First-principles data

HSE run on perovskite YTiO3 (Pnma), substitutional platinum impurity at the titanium site (Pt_{Ti}), 1-in-8 replacement finished: theoretical widest band gap in the vicinity of the Fermi level = 0.632 eV [lab value: undoped YTiO3 (perovskite, Pnma): band gap 1.0 eV (Mott insulator)]
GGA-PBEsol run on Mg2ScSn (P4/mmm), neutral Sc vacancy, 32-atom cell, from the pure elements finished: formation energy E_f = 1.7 eV
r²SCAN run on K8Na3Tl13 (R-3m), neutral Tl vacancy (next to 5 K, 1 Na and 6 Tl), 24-atom cell (remark: doubtful: the average over energy may be far from the value at the Fermi level itself, and can even change the other way) finished: electronic DOS in a window of about ±0.4 eV centered on the Fermi energy = 0.385 states/eV per atom
r²SCAN run on Sn3Ge2SiC2 (Pm) finished: formation energy from the elements = 0.7 eV per atom